Simulation summary

When Mo₂Ni₃Au₃ (Pmmn) (lattice fixed to that of Mo₂Pd₃Au₃) is calculated with SOGGA11, the calculated electronic band gap is 0.0 eV.
We ran HISS on Ti6CO2 (P-31m) and found that its calculated electronic band gap is 0.0 eV.
We ran HSE on KBa₂O₆Br (R-3) (lattice fixed to that of KBa₂O₆I) and found that its calculated electronic band gap is 3.3 eV.
We ran M05-2X on AgNiRhCl₆ (P-31m) (lattice fixed to that of KNiRhCl₆) and found that its calculated electronic band gap is 5.5 eV.
We ran HSE on LiAuBi₂Se₄ (P2/m) (lattice fixed to that of LiAgBi₂Se₄) and found that its calculated electronic band gap is 0.0 eV.
We ran WC on AlBN₂ (P-4m2) (+1.5% equibiaxial strain in (110)) and found that its calculated electronic band gap is 2.4 eV.
When W₂N₃Br₃ (Pm) (lattice fixed to that of W₂N₃I₃) is calculated with HSE, the calculated electronic band gap is 0.0 eV.
When Sc₂TiZnN (P4/mmm) (-4.5% uniaxial deformation along [001]) is calculated with N12-SX, the calculated electronic band gap is 0.0 eV.
We ran GW (G0W0@PBEsol) on As₇PS₁₂ (Pm) (lattice fixed to that of Sb₇PS₁₂) and found that its calculated electronic band gap is 1.3 eV.
We ran DD-RSH-CAM on K₃Cd₂F₇ (I4/mmm) (lattice fixed to that of K₃Zn₂F₇) and found that its calculated electronic band gap is 9.2 eV.
We ran HSE on CsCl-type MnRh (moments aligned in the same direction) and found that its calculated electronic band gap is 0.0 eV.
We ran SCAN on Al₂W₂O₇ (C2/m) and found that its calculated electronic band gap is 0.0 eV.
We ran GGA-PBEsol on BaRh3Zn2 (P6/mmm) (-3.6% biaxial strain in the (0001) plane, other dimensions held) and found that its calculated electronic band gap is 0.0 eV.
When C12O12Ru4S4 (I-43m) (at 4.5 GPa) is calculated with GW (G0W0@PBE), the calculated electronic band gap is 4.0 eV.
When CH7P7O4 (Pc) (+2% biaxial strain in the (100) plane) is calculated with HSE06+D3, the calculated electronic band gap is 1.9 eV.
We ran r²SCAN on TiFe4Zn (F-43m) (-0.8% biaxial strain in the (110) plane) (remark: doubtful) and found that its calculated electronic band gap is 0.0 eV.